When substitutional Tc on the Ga site in monoclinic IGZO (InGaZnO₄) (P2/m) (ordered cation arrangement, net magnetization 1 μB (q = +3), 2 μB (q = +2)) is calculated with DD-r²SCAN (remark: such barriers missed their lab check, and real ones can be far lower), the classical capture barrier from the configuration-coordinate curves (electron capture at charge +3) is 1.27 eV, the Marcus capture barrier (electron capture at charge +3) is 1.46 eV, the classical capture barrier from the configuration-coordinate curves (hole capture at charge +2) is 0.02 eV and the Marcus capture barrier (hole capture at charge +2) is 0.03 eV.